Calculated properties

## InGaZnO4 (amorphous, quench rate = 270 K/ps), O atom (neighbours In at 2.07 Å (which has 6 O), In at 2.07 Å (4 O), In at 2.17 Å (6 O); 3.09 Å from the defect) at an O vacancy (charge +1; the missing O was bonded to 1 In, 1 Ga and 2 Zn; nearest metals Ga at 1.9 Å, In at 2.2 Å, Zn at 2.4 Å, Zn at 2.6 Å and Ga at 3.4 Å)
r2SCAN results
remark: a learned potential made the glass; this form is never the stable one in HSE06
s contribution to the local spin moment in the PAW sphere: 0.004 electrons
p-electron spin moment of the atom within its PAW sphere: 0.045 electrons